Relaxed structures from a DFT study of the ligand transfer F* + AlCl(CH3)2 → CH3* + AlFCl(CH3), which hands CH3 to the added Al atom (originally bonded to 5 F) on α-AlF3(01-12) with one added AlF3 unit

They can include metastable forms and reference structures, such as a clean host or a free molecule. Learned potentials proposed many of the starting structures, and made any amorphous part.

A slab (Al50C2ClF147H6), relaxed in r2SCAN+rVV10 with the first 56 atoms held:
206
Lattice="13.872 0 0 0.5614 13.8607 0 0 0 30" pbc="T T F"
F 6.68 0.451 6
F 13.616 0.451 6.001
F 3.353 3.916 6
F 10.285 3.914 6.001
F 6.958 7.379 6.001
F 13.898 7.383 6
F 3.633 10.847 6
F 10.57 10.849 6
F 1.965 0.369 7.363
F 8.901 0.369 7.363
F 3.991 1.794 7.396
F 10.927 1.794 7.397
F 5.574 3.834 7.363
F 12.509 3.834 7.362
F 0.663 5.26 7.395
F 7.6 5.259 7.396
F 2.246 7.3 7.363
F 9.181 7.299 7.362
F 4.272 8.725 7.396
F 11.207 8.725 7.395
F 5.854 10.765 7.363
F 12.791 10.765 7.363
F 0.944 12.19 7.396
F 7.88 12.19 7.396
Al 0.153 0.141 7.579
Al 7.089 0.141 7.579
Al 3.762 3.606 7.579
Al 10.697 3.606 7.58
Al 0.434 7.072 7.579
Al 7.37 7.071 7.579
Al 4.042 10.536 7.579
Al 10.978 10.537 7.579
Al 3.605 0.18 7.966
Al 10.541 0.18 7.967
Al 0.277 3.646 7.966
Al 7.214 3.645 7.967
Al 3.886 7.111 7.966
Al 10.822 7.111 7.965
Al 0.559 10.576 7.966
Al 7.494 10.576 7.966
F 6.93 1.913 8.076
F 13.866 1.913 8.076
F 2.002 3.298 8.083
F 8.938 3.297 8.086
F 3.603 5.378 8.076
F 10.539 5.378 8.075
F 5.611 6.763 8.085
F 12.546 6.763 8.082
F 7.211 8.843 8.075
F 14.147 8.843 8.077
F 2.283 10.227 8.084
F 9.219 10.228 8.083
F 3.883 12.308 8.076
F 10.819 12.308 8.077
F 5.891 13.693 8.084
F 12.827 13.693 8.084
F 11.037 3.355 9.425
F 0.812 6.848 9.407
F 7.739 6.798 9.423
F 4.416 10.247 9.415
F 11.351 10.271 9.429
F 4.088 3.35 9.459
F 8.027 13.75 9.458
F 1.086 13.783 9.458
F 3.309 0.623 9.604
F 10.255 0.603 9.622
F 6.955 4.05 9.629
F 13.888 4.015 9.612
F 3.56 7.531 9.612
F 10.495 7.54 9.611
F 14.119 10.949 9.626
F 7.166 11.003 9.607
F 4.566 12.382 10.825
F 5.486 0.589 10.902
F 12.414 0.617 10.925
F 4.26 5.468 10.878
F 11.196 5.497 10.894
F 5.718 7.519 10.872
F 12.651 7.594 10.886
F 7.861 8.934 10.864
F 2.404 10.969 10.897
F 9.337 10.989 10.885
F 11.511 12.407 10.886
F 7.653 2.003 10.967
F 9.072 4.093 10.978
F 0.947 8.936 10.972
F 0.688 2.025 11.097
F 2.12 4.059 11.087
Al 0.528 7.215 11.129
Al 7.464 7.195 11.138
Al 4.155 10.655 11.126
Al 11.096 10.68 11.147
Al 0.286 0.256 11.221
Al 7.232 0.267 11.219
Al 3.904 3.723 11.217
Al 10.808 3.742 11.156
Al 3.764 0.257 11.306
Al 4.001 7.188 11.342
Al 10.938 7.229 11.344
Al 7.62 10.663 11.318
Al 10.698 0.283 11.365
Al 7.358 3.733 11.393
Al 0.368 3.778 11.353
F 13.936 5.545 11.43
Al 0.687 10.666 11.382
F 12.506 3.374 11.507
F 3.508 2.006 11.643
F 10.406 2.045 11.629
F 5.633 3.358 11.56
F 7.075 5.506 11.621
F 2.243 6.864 11.598
F 9.182 6.895 11.613
F 3.765 8.959 11.612
F 10.673 8.989 11.616
F 5.87 10.337 11.611
F 12.802 10.334 11.638
F 7.383 12.407 11.63
F 14.303 12.4 11.578
F 2.586 13.764 11.576
F 9.517 13.776 11.619
F 3.846 4.198 12.944
F 10.686 4.219 12.934
F 14.088 7.491 12.928
F 7.135 7.665 12.886
F 3.866 11.131 12.874
F 10.785 11.146 12.894
F 0.022 0.488 12.973
F 6.95 0.663 12.98
F 7.985 10.305 13.043
F 4.765 13.731 12.988
F 7.697 3.53 13.133
F 0.365 3.939 13.114
F 4.39 6.925 13.059
F 11.317 6.983 13.067
F 1.066 10.426 13.121
F 11.68 13.857 13.068
F 2.196 0.635 14.237
F 9.108 0.632 14.331
F 4.321 2.047 14.294
F 8.11 12.439 14.307
F 11.257 2.179 14.351
F 2.328 7.494 14.357
F 9.269 7.624 14.36
F 4.502 9.044 14.371
F 11.448 9.109 14.435
F 2.218 3.443 14.474
F 7.849 5.619 14.517
Al 7.537 7.338 14.535
Al 4.221 10.771 14.52
F 5.986 10.977 14.541
F 12.939 11.047 14.494
Al 10.921 3.884 14.621
Al 0.599 7.319 14.606
Al 11.194 10.85 14.551
F 1.282 12.503 14.601
Al 3.915 0.345 14.713
Al 0.443 0.398 14.734
Al 7.389 0.358 14.71
F 13.925 2.132 14.671
Al 3.973 3.783 14.704
F 5.719 4.084 14.664
Al 7.777 10.749 14.796
Al 10.847 0.434 14.886
Al 0.531 3.801 14.906
Al 4.093 7.276 14.876
Al 11.013 7.367 14.889
Al 7.482 3.839 15.009
F 0.859 5.596 15.028
Al 0.825 10.787 14.989
F 5.635 0.031 15.092
F 7.176 2.062 15.144
F 9.301 3.524 15.121
F 12.618 4.132 15.147
F 3.741 5.513 15.107
F 10.687 5.578 15.078
F 5.907 7.034 15.109
F 12.805 7.055 15.112
F 9.538 10.491 15.094
F 4.115 12.442 15.114
F 11.041 12.487 15.138
F 12.611 0.076 15.151
F 0.511 8.968 15.154
F 7.435 9.002 15.188
F 2.632 10.44 15.151
F 1.065 0.809 16.403
F 3.508 0.823 16.377
F 10.536 0.936 16.446
F 3.594 3.258 16.405
F 3.777 7.755 16.443
F 8.341 13.758 16.417
F 10.681 7.759 16.473
F 7.547 11.255 16.493
F 1.035 3.378 16.576
F 7.349 4.24 16.62
F 0.539 11.081 16.6
Al 2.304 2.058 17.057
Al 8.15 12.506 17.659
Cl 10.049 11.793 18.195
H 5.812 13.225 18.29
C 6.724 12.991 18.848
C 2.377 1.973 18.967
H 2.323 0.938 19.313
H 3.309 2.397 19.35
H 6.414 0.019 19.432
H 1.555 2.514 19.44
H 6.48 12.198 19.557

A slab (Al50C2ClF147H6), relaxed in r2SCAN+rVV10 with the first 56 atoms held:
206
Lattice="13.872 0 0 0.5614 13.8607 0 0 0 30" pbc="T T F"
F 6.68 0.451 6
F 13.616 0.451 6.001
F 3.353 3.916 6
F 10.285 3.914 6.001
F 6.958 7.379 6.001
F 13.898 7.383 6
F 3.633 10.847 6
F 10.57 10.849 6
F 1.965 0.369 7.363
F 8.901 0.369 7.363
F 3.991 1.794 7.396
F 10.927 1.794 7.397
F 5.574 3.834 7.363
F 12.509 3.834 7.362
F 0.663 5.26 7.395
F 7.6 5.259 7.396
F 2.246 7.3 7.363
F 9.181 7.299 7.362
F 4.272 8.725 7.396
F 11.207 8.725 7.395
F 5.854 10.765 7.363
F 12.791 10.765 7.363
F 0.944 12.19 7.396
F 7.88 12.19 7.396
Al 0.153 0.141 7.579
Al 7.089 0.141 7.579
Al 3.762 3.606 7.579
Al 10.697 3.606 7.58
Al 0.434 7.072 7.579
Al 7.37 7.071 7.579
Al 4.042 10.536 7.579
Al 10.978 10.537 7.579
Al 3.605 0.18 7.966
Al 10.541 0.18 7.967
Al 0.277 3.646 7.966
Al 7.214 3.645 7.967
Al 3.886 7.111 7.966
Al 10.822 7.111 7.965
Al 0.559 10.576 7.966
Al 7.494 10.576 7.966
F 6.93 1.913 8.076
F 13.866 1.913 8.076
F 2.002 3.298 8.083
F 8.938 3.297 8.086
F 3.603 5.378 8.076
F 10.539 5.378 8.075
F 5.611 6.763 8.085
F 12.546 6.763 8.082
F 7.211 8.843 8.075
F 14.147 8.843 8.077
F 2.283 10.227 8.084
F 9.219 10.228 8.083
F 3.883 12.308 8.076
F 10.819 12.308 8.077
F 5.891 13.693 8.084
F 12.827 13.693 8.084
F 11.035 3.354 9.426
F 0.813 6.848 9.406
F 7.74 6.799 9.423
F 4.416 10.249 9.418
F 11.354 10.268 9.425
F 4.087 3.352 9.459
F 8.027 13.749 9.458
F 1.083 13.784 9.458
F 3.31 0.623 9.605
F 10.257 0.603 9.624
F 13.889 4.015 9.612
F 6.957 4.051 9.629
F 3.559 7.531 9.612
F 10.494 7.54 9.611
F 14.12 10.949 9.626
F 7.166 11.002 9.608
F 4.567 12.382 10.828
F 5.487 0.589 10.904
F 12.412 0.615 10.931
F 4.26 5.469 10.878
F 11.195 5.495 10.896
F 5.718 7.52 10.87
F 12.65 7.594 10.884
F 7.863 8.935 10.865
F 2.407 10.97 10.899
F 9.337 10.987 10.878
F 11.513 12.407 10.883
F 7.654 2.003 10.965
F 9.074 4.091 10.983
F 0.946 8.936 10.969
F 0.687 2.025 11.099
F 2.12 4.06 11.088
Al 0.528 7.215 11.128
Al 7.464 7.195 11.137
Al 4.157 10.656 11.131
Al 11.096 10.68 11.138
Al 0.285 0.255 11.222
Al 7.232 0.267 11.219
Al 3.904 3.725 11.217
Al 10.809 3.739 11.158
Al 3.763 0.258 11.307
Al 4.002 7.189 11.342
Al 10.938 7.227 11.342
Al 7.621 10.663 11.319
Al 10.698 0.281 11.368
Al 7.357 3.733 11.393
Al 0.368 3.778 11.353
F 13.935 5.546 11.428
Al 0.689 10.666 11.38
F 12.506 3.371 11.504
F 3.507 2.008 11.64
F 10.407 2.042 11.636
F 5.632 3.359 11.558
F 7.076 5.507 11.621
F 2.243 6.864 11.598
F 9.182 6.896 11.613
F 3.765 8.959 11.612
F 10.675 8.989 11.615
F 5.873 10.336 11.613
F 12.802 10.335 11.638
F 7.385 12.407 11.632
F 14.302 12.399 11.579
F 2.585 13.764 11.574
F 9.517 13.774 11.619
F 3.847 4.2 12.944
F 10.695 4.21 12.939
F 14.085 7.491 12.927
F 7.136 7.67 12.884
F 3.877 11.126 12.883
F 10.772 11.156 12.881
F 13.888 0.485 12.973
F 6.96 0.663 12.981
F 7.986 10.309 13.048
F 4.759 13.735 12.987
F 7.695 3.528 13.131
F 0.36 3.942 13.114
F 4.392 6.93 13.059
F 11.318 6.975 13.064
F 1.078 10.422 13.116
F 11.669 13.85 13.08
F 2.188 0.641 14.229
F 4.317 2.053 14.292
F 8.111 12.437 14.322
F 9.106 0.615 14.359
F 11.245 2.171 14.389
F 2.328 7.497 14.353
F 9.272 7.62 14.356
F 4.503 9.048 14.377
F 11.46 9.105 14.411
F 2.215 3.446 14.47
F 7.849 5.62 14.5
Al 7.538 7.338 14.531
Al 4.224 10.776 14.535
Al 11.206 10.843 14.521
F 12.945 11.05 14.45
Al 10.919 3.884 14.628
Al 0.6 7.319 14.603
F 5.992 10.978 14.579
F 1.284 12.504 14.598
Al 3.907 0.35 14.715
Al 0.443 0.4 14.734
Al 7.377 0.36 14.717
F 13.917 2.133 14.665
Al 3.97 3.786 14.706
F 5.717 4.089 14.665
Al 7.787 10.747 14.806
Al 10.845 0.42 14.902
Al 0.53 3.801 14.905
Al 4.093 7.28 14.877
Al 11.015 7.366 14.882
Al 7.479 3.844 15.004
F 0.858 5.598 15.024
Al 0.827 10.789 14.977
F 5.626 0.036 15.072
F 7.176 2.068 15.142
F 9.298 3.527 15.119
F 12.616 4.134 15.147
F 3.739 5.518 15.103
F 10.685 5.58 15.085
F 5.909 7.036 15.109
F 12.805 7.055 15.113
F 0.508 8.969 15.147
F 9.558 10.482 15.094
F 4.105 12.45 15.108
F 12.61 0.07 15.152
F 7.446 8.998 15.19
F 2.63 10.443 15.16
F 11.051 12.459 15.17
F 1.055 0.812 16.401
F 3.49 0.838 16.367
F 3.589 3.27 16.407
F 3.772 7.754 16.443
F 8.296 13.767 16.429
F 10.536 0.877 16.479
F 10.682 7.783 16.463
F 7.614 11.225 16.514
F 1.028 3.379 16.573
F 7.364 4.268 16.611
F 0.496 11.081 16.581
Al 2.303 2.062 17.062
Al 7.98 12.557 17.686
H 10.249 11.506 18.101
Cl 6.086 13.009 18.482
C 9.576 12.155 18.669
H 10.132 13.071 18.886
C 2.362 2.007 18.972
H 3.379 1.821 19.325
H 1.732 1.208 19.37
H 2.026 2.942 19.424
H 9.372 11.656 19.617

A slab (Al49CF146H3), relaxed in r2SCAN+rVV10 with the first 56 atoms held:
199
Lattice="13.872 0 0 0.5614 13.8607 0 0 0 30" pbc="T T F"
F 6.68 0.451 6
F 13.616 0.451 6.001
F 3.353 3.916 6
F 10.285 3.914 6.001
F 6.958 7.379 6.001
F 13.898 7.383 6
F 3.633 10.847 6
F 10.57 10.849 6
F 1.965 0.369 7.363
F 8.901 0.369 7.363
F 3.991 1.794 7.396
F 10.927 1.794 7.397
F 5.574 3.834 7.363
F 12.509 3.834 7.362
F 0.663 5.26 7.395
F 7.6 5.259 7.396
F 2.246 7.3 7.363
F 9.181 7.299 7.362
F 4.272 8.725 7.396
F 11.207 8.725 7.395
F 5.854 10.765 7.363
F 12.791 10.765 7.363
F 0.944 12.19 7.396
F 7.88 12.19 7.396
Al 0.153 0.141 7.579
Al 7.089 0.141 7.579
Al 3.762 3.606 7.579
Al 10.697 3.606 7.58
Al 0.434 7.072 7.579
Al 7.37 7.071 7.579
Al 4.042 10.536 7.579
Al 10.978 10.537 7.579
Al 3.605 0.18 7.966
Al 10.541 0.18 7.967
Al 0.277 3.646 7.966
Al 7.214 3.645 7.967
Al 3.886 7.111 7.966
Al 10.822 7.111 7.965
Al 0.559 10.576 7.966
Al 7.494 10.576 7.966
F 6.93 1.913 8.076
F 13.866 1.913 8.076
F 2.002 3.298 8.083
F 8.938 3.297 8.086
F 3.603 5.378 8.076
F 10.539 5.378 8.075
F 5.611 6.763 8.085
F 12.546 6.763 8.082
F 7.211 8.843 8.075
F 14.147 8.843 8.077
F 2.283 10.227 8.084
F 9.219 10.228 8.083
F 3.883 12.308 8.076
F 10.819 12.308 8.077
F 5.891 13.693 8.084
F 12.827 13.693 8.084
F 11.035 3.353 9.427
F 0.813 6.846 9.406
F 7.741 6.805 9.427
F 4.417 10.25 9.418
F 11.349 10.275 9.431
F 8.043 13.734 9.424
F 4.089 3.347 9.458
F 1.081 13.785 9.462
F 3.294 0.619 9.603
F 10.252 0.603 9.624
F 13.89 4.011 9.613
F 6.956 4.062 9.626
F 3.562 7.528 9.613
F 10.497 7.538 9.611
F 14.118 10.949 9.625
F 7.182 10.992 9.619
F 5.478 0.588 10.847
F 4.564 12.383 10.83
F 12.408 0.614 10.942
F 7.656 2.008 10.911
F 4.264 5.462 10.879
F 11.199 5.492 10.895
F 5.721 7.515 10.87
F 12.652 7.591 10.886
F 7.867 8.941 10.903
F 2.403 10.965 10.892
F 9.339 10.999 10.895
F 11.503 12.414 10.893
F 9.074 4.091 10.988
F 0.947 8.934 10.969
Al 7.225 0.273 11.143
F 0.687 2.021 11.103
F 2.124 4.052 11.089
Al 0.53 7.213 11.129
Al 7.467 7.197 11.146
Al 4.155 10.653 11.133
Al 11.093 10.68 11.15
Al 0.285 0.252 11.226
Al 3.907 3.72 11.215
Al 10.812 3.742 11.158
Al 3.762 0.253 11.304
Al 4.005 7.185 11.343
Al 10.94 7.227 11.345
Al 10.692 0.285 11.369
Al 7.359 3.733 11.387
Al 0.371 3.775 11.354
F 13.939 5.541 11.429
Al 0.688 10.663 11.381
Al 7.625 10.672 11.36
F 12.507 3.368 11.507
F 3.515 2.001 11.641
F 10.403 2.046 11.633
F 5.638 3.346 11.553
F 7.08 5.498 11.627
F 2.246 6.859 11.593
F 9.186 6.888 11.611
F 3.768 8.955 11.612
F 10.675 8.987 11.617
F 5.871 10.346 11.618
F 12.802 10.336 11.634
F 7.381 12.436 11.621
F 14.303 12.398 11.578
F 2.587 13.763 11.586
F 9.497 13.798 11.62
F 6.897 0.732 12.889
F 3.857 4.185 12.944
F 10.694 4.205 12.942
F 14.091 7.488 12.926
F 7.136 7.646 12.888
F 3.846 11.125 12.875
F 10.793 11.156 12.893
F 13.888 0.48 12.978
F 4.792 13.74 12.989
F 11.073 0.007 13.089
F 7.689 3.488 13.134
F 0.366 3.936 13.114
F 4.395 6.921 13.057
F 11.319 6.964 13.063
F 1.062 10.422 13.12
F 8.002 10.396 13.088
F 2.199 0.626 14.234
F 4.326 2.035 14.296
F 2.334 7.482 14.34
F 9.062 0.624 14.409
F 11.236 2.166 14.394
F 9.273 7.59 14.369
F 4.505 9.035 14.39
F 11.445 9.095 14.4
F 5.982 10.997 14.443
F 8.137 12.527 14.429
Al 7.324 0.404 14.533
F 2.22 3.43 14.468
F 7.839 5.602 14.516
Al 7.534 7.334 14.541
Al 4.242 10.769 14.52
Al 11.186 10.834 14.547
F 12.935 11.027 14.506
Al 10.922 3.882 14.631
Al 0.608 7.313 14.603
F 1.275 12.5 14.603
Al 3.914 0.336 14.724
Al 0.447 0.393 14.738
F 13.926 2.127 14.668
Al 3.973 3.774 14.705
F 5.726 4.047 14.665
Al 10.848 0.413 14.916
Al 0.535 3.796 14.905
Al 4.096 7.271 14.88
Al 11.018 7.363 14.884
Al 7.755 10.776 14.928
Al 7.484 3.839 15.017
F 0.866 5.588 15.025
Al 0.832 10.779 14.991
F 5.671 0.066 15.117
F 9.295 3.522 15.119
F 12.621 4.123 15.145
F 3.747 5.5 15.096
F 10.692 5.57 15.091
F 5.901 7.007 15.111
F 12.812 7.046 15.101
F 2.642 10.452 15.145
F 9.555 10.494 15.116
F 4.132 12.45 15.112
F 12.61 0.077 15.161
F 7.198 2.019 15.196
F 0.526 8.959 15.157
F 7.427 8.978 15.159
F 11.054 12.474 15.158
F 1.069 0.808 16.403
F 3.509 0.823 16.381
F 3.596 3.255 16.404
F 3.749 7.722 16.446
F 10.51 0.887 16.479
F 10.717 7.774 16.469
F 7.458 11.208 16.508
F 1.036 3.374 16.573
F 7.342 4.214 16.631
F 0.545 11.073 16.602
Al 2.307 2.06 17.065
C 2.38 2.023 18.974
H 3.403 1.867 19.325
H 1.767 1.222 19.392
H 2.031 2.961 19.41
